DFT results

- cadmium titanium oxide (Pmc21, #26), vanadium substitutional on Ti, 1 in 8: PBEsol0 calculated E_LUMO − E_HOMO 3.410 eV, total spin moment ms of the cell 1 μB, maximum atom-resolved spin moment 0.808 μB
- magnesium germanium arsenide (I-42d, #122), Nb substitutional on Mg, 1 in 10: DD-RSH-CAM calculated E_LUMO − E_HOMO 0.535 eV, total spin moment ms of the cell 1 μB, maximum atom-resolved spin moment 0.661 μB
- CuI2O6 (P21), Au substituting for Cu, 1 in 4: HSE06 calculated E_LUMO − E_HOMO 2.085 eV, total spin moment ms of the cell 2 μB, maximum atom-resolved spin moment 0.768 μB
- SnGe14Si (R3m): vdW-DF3-opt1 calculated E_LUMO − E_HOMO 0.000 eV